DFT results

Crystal  Space group  System  Method  Result
ordered In₀.₂₅Ga₀.₇₅N  P4̄3m, No. 215  -  a photodiode's simulation (drift-diffusion, with HSE06's gap and AMSET on r²SCAN's bands)  quantum efficiency η at λ = 670 nm 0.00 %
ScAl3N4  Pmn21  wavelength: 670, thickness: 2500, diameter: 30, bias: 5, gap: HSE06, bands: semilocal  a photodiode's simulation (drift-diffusion, with HSE06's gap and AMSET on r²SCAN's bands)  quantum efficiency η at λ = 670 nm 0.00 %; bandwidth-efficiency product 0.00 GHz
Ga3AlN4  Pm  -  a photodiode's simulation (drift-diffusion, with HSE06's gap and AMSET on r²SCAN's bands)  quantum efficiency η at λ = 670 nm 0.00 %